crystal & symmetry & method & result \\
\hline
hexagonal Br1 La5 Pb3 & P6$_3$/mcm, No. 193 & LDA & theoretical band gap 0.00 eV \\
tetragonal Cr1 Se6 W1 & P4/mmm, No. 123 & SCAN & N(E) within ~0.2 eV of E$_F$ 0.584 states/eV per atom; spin polarization ratio near the Fermi energy 12.79 %; maximum local spin moment 2.551 μB \\